We ran LAK on r2SCAN geometries on an In atom (bonded to 5 O; to 6 O without the defect; 2.13 Å from the defect) at an O vacancy (charge +2; the missing O was bonded to 4 In; nearest metals In at 2.1 Å, In at 2.2 Å, In at 2.5 Å, In at 2.6 Å and Zn at 3.4 Å) in amorphous multicomponent oxide with In, Ga and Zn cations in a mole ratio of 10:1:1 (remark: such values missed their lab check, which had only other elements; a learned potential made the glass; the sign means little, as η is near 1) and found that its C_Q (e²qQ/h) of ¹¹⁵In is 155 MHz.
When an In atom (bonded to 6 O; to 5 O without the defect; 3.82 Å from the defect) at an O vacancy holding one H (charge +1; as H on metal; the missing O was bonded to 1 In and 3 Zn; nearest metals In at 2.0 Å, Zn at 2.1 Å, Zn at 2.3 Å, Zn at 3.1 Å and Zn at 3.2 Å) in amorphous In-Zn oxide (In:Zn = 1:5) is calculated with DFT-r2SCAN (remark: such values missed their lab check, which had only other elements; a learned potential made the glass), the C_Q (e²qQ/h) of ¹¹⁵In is -141 MHz and the electric-field-gradient (EFG) asymmetry η is 0.57.
When an In atom (bonded to 5 O; 2.04 Å from the defect) at an O vacancy with one H 2.7 Å away (charge -1; as H on metal; the missing O was bonded to 1 In and 3 Zn; the metals nearest to the vacant site are Zn at 1.6 Å, Zn at 1.8 Å, In at 2.0 Å, Zn at 2.2 Å and Zn at 3.1 Å) in amorphous multicomponent oxide with In, Ga and Zn cations in a mole ratio of 5:1:6 is calculated with HSE06 on r2SCAN geometries (remark: such values missed their lab check, which had only other elements; a learned potential made the glass; it may ionize in a larger cell; metals trap two of the electrons, and in HSE06 such forms are almost never as stable as charge +1), the C_Q (e²qQ/h) of ¹¹⁵In is 265 MHz.
When an In atom (bonded to 5 O; 2.28 Å from the defect) at an O vacancy (charge +2; the missing O was bonded to 4 In; nearest metals In at 2.3 Å, In at 2.5 Å, In at 2.7 Å, In at 2.8 Å and Zn at 3.1 Å) in amorphous ternary oxide containing indium and zinc in a mole ratio of 1 to 1 is calculated with HSE06 on r2SCAN geometries (remark: such values missed their lab check, which had only other elements; a learned potential made the glass; includes a lasting rearrangement of the glass), the C_Q (e²qQ/h) of ¹¹⁵In is 188 MHz.
We ran LAK on r2SCAN geometries on an In atom (with a share of the trapped electrons; neighbours O at 2.08, 2.26, 2.26, 2.35 and 2.49 Å; nearest metal In at 3.02 Å; 2.81 Å from the defect) at interstitial H (charge -1; as a hydroxyl; nearest metals In at 2.6 Å, In at 2.8 Å, In at 2.8 Å, In at 2.8 Å and In at 3.2 Å) in amorphous ternary oxide containing indium and zinc in a mole ratio of 2 to 1 (remark: such values missed their lab check, which had only other elements; a learned potential made the glass; it may ionize in a larger cell; metals trap two of the electrons, and in HSE06 such forms are almost never as stable as charge +1; includes a lasting rearrangement of the glass) and found that its C_Q (e²qQ/h) of ¹¹⁵In is -317 MHz and its electric-field-gradient (EFG) asymmetry η is 0.09.
We ran LAK on r2SCAN geometries on an In atom (bonded to 5 O; to 6 O without the defect; 2.43 Å from the defect) at an O vacancy holding one H (charge -1; as H on metal; the missing O was bonded to 2 In, 1 Ga and 1 Zn; nearest metals Ga at 1.9 Å, Zn at 2.1 Å, In at 2.2 Å, In at 2.4 Å and In at 3.6 Å) in amorphous multicomponent oxide with In, Ga and Zn cations in a mole ratio of 3:2:1 (remark: such values missed their lab check, which had only other elements; a learned potential made the glass; it may ionize in a larger cell; metals trap two of the electrons, and in HSE06 such forms are almost never as stable as charge +1; the sign means little, as η is near 1) and found that its C_Q (e²qQ/h) of ¹¹⁵In is 194 MHz.
When an In atom (bonded to 6 O; 3.96 Å from the defect) at an O vacancy holding one H (charge +1; as H on metal; the missing O was bonded to 2 In and 2 Ga; nearest metals In at 1.9 Å, Ga at 2.0 Å, In at 2.1 Å, Ga at 2.9 Å and Ga at 3.6 Å) in amorphous ternary oxide containing indium and gallium in a mole ratio of 2 to 1 is calculated with LAK on r2SCAN geometries (remark: such values missed their lab check, which had only other elements; a learned potential made the glass; includes a lasting rearrangement of the glass), the C_Q (e²qQ/h) of ¹¹⁵In is 140 MHz.
When an In atom (bonded to 5 O; 3.19 Å from the defect) at interstitial H (charge -1; as H on metal; nearest metals In at 1.9 Å, In at 2.0 Å, Zn at 2.3 Å, Zn at 2.8 Å and In at 3.2 Å) in amorphous In-Ga-Zn oxide (In:Ga:Zn = 3:1:2) is calculated with LAK on r2SCAN geometries (remark: such values missed their lab check, which had only other elements; a learned potential made the glass; usually not the lowest form at this charge), the C_Q (e²qQ/h) of ¹¹⁵In is -138 MHz.